Simulation summary

1. InGaZnO4 quenched into the amorphous state at 3 K ps⁻¹, Ga atom (neighbours O at 1.84, 1.84 and 2.02 Å; nearest metal Zn at 2.78 Å; 2.04 Å from the defect) with the most spin in its sphere at an O vacancy (charge +1; the missing O was bonded to 1 In, 1 Ga and 2 Zn; nearest metals Zn at 1.9 Å, Ga at 2.0 Å, In at 2.5 Å, Zn at 2.9 Å and Ga at 3.7 Å): DFT-r2SCAN (remark: not checked against measurements; a learned potential made the glass; this method's Ga and In couplings were 30 to 70% too small in two measured radicals; the isotropic part lacks core polarization; this form is never the stable one in HSE06) isotropic average Tr(A)/3 of the ⁶⁹Ga hyperfine tensor 3026 MHz, smallest-magnitude ⁶⁹Ga A-tensor principal value 2951 MHz, intermediate-magnitude principal value of the ⁶⁹Ga hyperfine tensor 2954 MHz, principal ⁶⁹Ga HFCC (largest in magnitude) 3173 MHz